Calculated properties

| Formula | System | Functional | Remark | Relative energy ΔE referenced to 0.125 perovskite SrTiO3 and 0.875 perovskite SrSnO3 [meV per formula unit] |
|---|---|---|---|---|
| perovskite SrTiO3 with 7 Sn for Ti in 8 formula units | one quasi-random cell, stress-free | r²SCAN+rVV10 | not checked against measurements | 17.9 |